Formula, Symmetry, System, Functional, Remark, Result, experiment
monoclinic SrZrO3, "C2/m, #12", -, r²SCAN+D3(BJ)-ATM, -, "relative permittivity εr (electronic contribution, averaged over directions) 3.757; orientationally averaged refractive index in the long-wavelength limit 1.938", -
monoclinic ordered In0.5Ga0.5As0.25P0.5Sb0.25, "P2, #3", +1% biaxial strain in the (100) plane, HISS, -, calculated minimum direct band gap 0.876 eV; E(ε) − E(0) 1.760 meV atom⁻¹; average of the two in-plane principal stresses (tension taken as positive) 1.104 GPa, -
tetragonal ordered Mn2FeGe0.5Si0.5, "P-4m2, #115", -, PET-OMat-S (machine-learned potential), -, elastic constant C44 146.1 GPa; Hill-averaged Poisson ratio 0.270; isotropic aggregate VP 6.923 km s⁻¹; transverse acoustic velocity vT in polycrystalline form 3.884 km s⁻¹; Debye temperature (elastic) 573.5 K, -
trigonal SnSiC, "P-3m1, #164", -3% uniaxial strain along [1-100], HSE, without LO-TO splitting, highest phonon wavenumber at q = 0 (without LO–TO splitting) 887 cm⁻¹, -
orthorhombic NbCoMo4, "Cmmm, #65", -, PBEsol+DMFT, -, calculated band gap 0.00 eV, -
cubic SiTe2, "Fd-3m, #227", -, SCAN, -, cell volume per atom 27.1 Å^3/atom, -
HT-LiCoO2, -, -, r²SCAN, -, a 2.809 Å; lattice parameter c 13.95 Å; mass per unit volume 5.117 g/cc; average nearest-neighbour interatomic distance 1.956 Å; average distance from Li to its 6 nearest neighbors 2.083 Å, "a = 2.815, c = 14.05 Å, density = 5.05 g/cm³ (layered rhombohedral)"
Cd3HgS4, R3m, -, r²SCAN+D3(BJ)-ATM, -, cell volume per atom 25.2 Å^3/atom, -
trigonal DyGeTe3, "P-31m, #162", -, rVV10, -, mass per unit volume 6.004 g/cc; average nearest-neighbour interatomic distance 2.722 Å; a 7.348 Å; lattice parameter c 7.310 Å; average nearest-neighbor distance at the 6-coordinate Dy site 3.152 Å, -
IrRhZnAl, F-43m, -, optB88-vdW, -, cell volume per atom 13.7 Å^3/atom, -
orthorhombic AlAsO4, "Cmcm, #63", -, PBEsol+D3(BJ), doubtful: it includes the strain energy of another functional's geometry, formation energy -1.97 eV atom⁻¹, AlAsO4 (P3121): formation enthalpy = -1431.1 kJ/mol (298.15 K)
tetragonal Mo3CuAl4, "P4/mmm, #123", -, LDA, -, DOS within ~0.2 eV of EF 0.637 states/eV per atom, -
PbZn3S2Se2, Cmm2, -, OFR2, -, cell volume per atom 23.2 Å^3/atom, -
YAlCO, P63mc, -, GGA-PBEsol, -, calculated band gap 1.34 eV, -
Ga2SeS, P2/m, -, HSE06+D3, -, calculated band gap 2.16 eV, -
tetragonal YZrIr2Al, "I-4m2, #119", -2.4% uniaxial strain along [001], PET-OMat-S (machine-learned potential), without LO-TO splitting, highest phonon wavenumber at q = 0 (without LO–TO splitting) 324 cm⁻¹, -
tetragonal LiCuHgPbTe4, "I-4, #82", -, PET-MAD-S 1.6 (machine-learned potential), -, VRH shear modulus G 9.79 GPa; Young's modulus E in the Hill approximation 26.75 GPa; maximum zone-centre vibrational frequency of the computational cell 340.3 cm⁻¹; mixing energy relative to Cu2HgPbTe4 and Li2HgPbTe4 in the I-42m structure -4.564 meV atom⁻¹; Hill-averaged Poisson ratio 0.366; isotropic aggregate VP 2.712 km s⁻¹, -
cubic FeRh2In, "Fm-3m, #225", -, r²SCAN, -, magnetic moment 1.12 μB/atom, -
rhombohedral GeTe, -, +3.6% shear strain between [11-20] and [1-100], r²SCAN, -, average nearest-neighbour interatomic distance 2.789 Å; minimum first-shell distance around Te 2.789 Å; maximum first-shell bond length around tellurium 3.342 Å, -
cubic ordered Ta0.5Nb0.5Cr2, "F-43m, #216", -, HSE, -, cell volume per atom 13.5 Å^3/atom, -
monoclinic ZrPt2SSe5, "Cm, #8", -, TM, -, conduction-band effective mass 0.61 m₀, -
orthorhombic Mn2RhB2, "Cmmm, #65", -, r²SCAN, -, DOS within ~0.2 eV of EF 0.370 states/eV per atom; spin polarization around the Fermi energy 23.81 %; largest on-site spin moment 3.099 μ_B, -
L21 ZrRu2Sn, -, +1% biaxial strain in the (001) plane, rev-vdW-DF2, without LO-TO splitting, highest phonon wavenumber at q = 0 (without LO–TO splitting) 203 cm⁻¹, -
CsLiHgTe2, Cmme, -, SCAN, doubtful: it includes the strain energy of another functional's geometry, formation energy -0.88 eV atom⁻¹, -
monoclinic Ti2HfMoC4, "P2/m, #10", -, AM05, -, DOS within ~0.2 eV of EF 0.373 states/eV per atom, -
Ca2BiSb2, Immm, -, PBEsol+D3(BJ), -, cell volume per atom 27.9 Å^3/atom, -
tetragonal TaV, "P4/mmm, #123", 3 + 3 superlattice, GGA-PBEsol, -, c-axis resistivity–mean free path product 7.487 10⁻¹⁶ Ω m², -
tetragonal AgCu5, "P4/mmm, #123", -, MACE-MPA-0 (machine-learned potential), -, VRH shear modulus G 41.27 GPa; Young's modulus E in the Hill approximation 111.0 GPa; elastic constant C11 186.5 GPa; elastic constant C12 67.85 GPa; elastic constant C13 109.4 GPa; elastic constant C33 132.4 GPa, -
Hf2Mo, Cmcm, -1% uniaxial strain along [010], HSE12, -, calculated band gap 0.00 eV, -
rhombohedral LiYS2, "R-3m, #166", -, DSH, -, calculated band gap 3.22 eV, -
YScIn2N4, R-3m, -0.8% uniaxial strain along [0001], TASK, -, calculated band gap 2.97 eV, -
rhombohedral RbLuIn2I6, "R3, #146", -, HSE, without LO-TO splitting, highest phonon wavenumber at q = 0 (without LO–TO splitting) 122 cm⁻¹, -